TiV2NbO8 in No. 35 was studied in PET-OMat-S (machine-learned potential), where its lowest ω_opt(Γ) (< 0 if imaginary) equals -82.52 cm⁻¹.
ordered Hg0.5Zn0.5S0.5Se0.5 in No. 156 was studied in GGA-PBEsol, where its lowest ω_opt(Γ) (< 0 if imaginary) equals 18.07 cm⁻¹.
wurtzite MgO in P63mc (+5.4% shear strain between [1-100] and [0001]) was studied in r2SCAN+D4, where its lowest ω_opt(Γ) (< 0 if imaginary) equals 197.2 cm⁻¹, its ⟨ε∞⟩ equals 2.822 and its n∞ (orientational average) equals 1.680. Experimentally, unstrained MgO (Fm-3m) has a refractive index of 1.737 (polycrystal, at 587.6 nm, hot-pressed). Experimentally, unstrained MgO (rocksalt, Fm-3m) has an electronic permittivity of 2.94.
Within MACE-MPA-0 (machine-learned potential), CsInNb2O7 in No. 123 is found to have a lowest ω_opt(Γ) (< 0 if imaginary) of -178.5 cm⁻¹.
Within r²SCAN, KNbO3 in No. 99 (-2.4% biaxial strain in the (001) plane) (remark: doubtful: it relaxed to a cell whose proportions differ from the given one's by over 8%) is found to have a lowest ω_opt(Γ) (< 0 if imaginary) of 146.7 cm⁻¹, a ⟨ε∞⟩ of 4.676, a n∞ (orientational average) of 2.162 and a birefringence n∥ − n⊥ relative to the optic axis of -0.265. When unstrained KNbO3 (Amm2) is measured, the electronic permittivity is 4.69 and the refractive index is 2.3. When unstrained KNbO3 (orthorhombic, Amm2) is measured, the size of the birefringence is 0.1323 (single crystal, at 1064 nm).
Within SevenNet-l3i5 (machine-learned potential), MnCoPd3Fe3 in P-4m2 is found to have a lowest ω_opt(Γ) (< 0 if imaginary) of 50.53 cm⁻¹.
ordered AlP0.5As0.5 in No. 156 (+3% biaxial strain in the (0001) plane) was studied in MACE-MPA-0 (machine-learned potential), where its lowest ω_opt(Γ) (< 0 if imaginary) equals 99.39 cm⁻¹.
Within GFN1-xTB (tight binding), GeSi2 in No. 164 (+2.4% uniaxial strain along [1-100], other dimensions held) is found to have a lowest ω_opt(Γ) (< 0 if imaginary) of 62.18 cm⁻¹.